Q: What does PBE+U give for Tl3MnReO8 (space group Cm)?
A: The formation energy is -1.55 eV per atom.

Q: What does TPSS give for TiZr2TaSi4 (space group Pmm2) (remark: doubtful: it includes the strain energy of another functional's geometry)?
A: The formation energy is -0.53 eV per atom.

Task: estimate the SevenNet-l3i5 (machine-learned potential) result for BaSr2Sn3O9 (space group P4/mmm).
Answer: formation energy -2.18 eV per atom

Task: estimate the r²SCAN result for Ni3CdGe4O8 (space group Pm) (remark: not the ground state; doubtful: it includes the strain energy of another functional's geometry).
Answer: formation energy -0.95 eV per atom